tetragonal PbAl<sub>2</sub>TiO<sub>6</sub> (P4/mmm) | MACE-MPA-0 (machine-learned potential) (remark: without LO-TO splitting) | highest zone-center phonon: 873 cm⁻¹
Hg5Se2Te3 (Cm) | SevenNet-0 (machine-learned potential) (remark: without LO-TO splitting) | highest zone-center phonon: 148 cm⁻¹
MoSe<sub>2</sub> (molybdenum(IV) selenide), 2D sheet, with the lattice vectors of MoS<sub>2</sub> | GGA-PBEsol (remark: without LO-TO splitting) | highest zone-center phonon: 364 cm⁻¹
Cd2Bi (P6/mmm), on the lattice of In2Bi | GGA-PBE (remark: without LO-TO splitting) | highest zone-center phonon: 62 cm⁻¹